First-principles data

When the neutral Cu vacancy (8-fold site) in Cu3Ta in P4/mmm, #123 (Cu-rich limit, 32-atom supercell) is calculated with rMS-RPBEl (remark: doubtful: it includes the strain energy of another functional's geometry), the defect formation energy is 1.0 eV. We ran r2SCAN+D3(BJ) on a neutral Sn vacancy (next to 3 S and 3 Se) in Hf2Sn2S7Se in P3m1 (36-atom cell, from the pure elements) and found that its defect formation energy is 3.0 eV. We ran PBEsol on a neutral Hg antisite on the Ag site (site 1 of 2) in tetragonal silver mercuric iodide (35-atom cell, μ_i = μ_i(pure element)) (remark: doubtful) and found that its defect formation energy is 0.7 eV. We ran r2SCAN+D3(BJ)-ATM on the neutral Li interstitial in LaHCl2 in P63/mmc, #194 (32-atom cell, μ_i = μ_i(pure element)) and found that its defect formation energy is 0.4 eV. We ran r2SCAN on the neutral Au vacancy in Al7Au in Fm-3m, #225 (Au-rich limit, 64-atom supercell) (remark: doubtful) and found that its defect formation energy is 1.5 eV. When the neutral In vacancy (14-fold site) in In5Rh2 in C2/m, #12 (Rh-rich limit, 28-atom supercell) is calculated with r2SCAN+D3(BJ)-ATM (remark: doubtful: it includes the strain energy of another functional's geometry), the defect formation energy is 0.9 eV. We ran HSE06 on a neutral Ti antisite on the Te site in TiSbTe in C2/m, #12 (30-atom cell, μ_i = μ_i(pure element)) (remark: doubtful: it includes the strain energy of another functional's geometry) and found that its defect formation energy is 2.7 eV. We ran MS-PBEl on the neutral Hf vacancy in HfSe in P63/mmc, #194 (Se-rich limit, 36-atom supercell) (remark: doubtful: it includes the strain energy of another functional's geometry) and found that its defect formation energy is -1.4 eV.